Computed values

interstitial O near the interface of amorphous HfO2 on amorphous In2O3, 3.1 Å into the amorphous HfO2 from interface 1, bonded to 3 Hf at charge 0, bonded to 3 Hf at charge -2 / HSE06 hybrid DFT (remark: one site in one model; a metastable level; includes a wider rearrangement of the stack; the defect moves or rebonds away from this site; not converged with the cell's size; its depth differs with its charge; this method missed its lab check; includes rebonding) / vertical CTL (-1 → -2) referenced to the VBM of a-In₂O₃: 2.49 eV / E_rel (q: -1 → -2, after the vertical transition): 1.78 eV / ΔQ (-1/-2): 17.8 amu^½ Å